compound & case & functional & remark & oxygen-17 quadrupolar coupling C_Q [MHz] \\
\hline
amorphous InGaZnO4 & O atom (bonded to 3 In and 1 Zn; 3.39 Å from the defect) at interstitial H (charge -1; as H on metal; nearest metals Zn at 1.7 Å, In at 1.8 Å, Ga at 2.9 Å, Zn at 3.0 Å and In at 3.2 Å) & LAK on r2SCAN geometries & such values missed their lab check; a learned potential made the glass; usually not the lowest form at this charge; includes a lasting rearrangement of the glass; the sign means little, as η is near 1 & -1.66 \\